| Compound | Space group | System | Theory | Remark | Result |
|---|---|---|---|---|---|
| tetragonal In₂GaP₃ | I-4m2 | under biaxial strain of -0.75% in the (001) plane | DFT (r2SCAN) | without LO-TO splitting | highest-frequency Γ mode without LO–TO splitting 353 cm-1 |
| monoclinic Na₂YSbS₄ | P2/m | - | DFT (LDA) | - | V/N 21.4 Å³ per atom |